First-principles data

- B1 MgO, (001) surface, 17.0-Å-thick slab: HSE06@PBE E<sub>vac</sub> − E<sub>CBM</sub> 1.38 eV; vs observed: MgO (Fm-3m): electron affinity = 0.85 eV
- Li<sub>3</sub>AgCl<sub>3</sub>Br (space group No. 107), (100) surface, 12.9-Å-thick slab: revPBE ionization energy 5.66 eV